Within r2SCAN+rVV10, monoclinic C7H3Br2N [C2/m] is found to have an E(VB) − E(VB−1) of 0.00 eV. Within r²SCAN, hexagonal TmK3Si2O7 [P63/mcm] is found to have an E(VB) − E(VB−1) of 0.00 eV. trigonal Ra3Sb2S8 [P-3m1] was studied in r2SCAN+rVV10, where its E(VB) − E(VB−1) equals 0.07 eV. Within r²SCAN, rhombohedral Al3NaRb2F12 [R-3m] is found to have an E(VB) − E(VB−1) of 0.00 eV.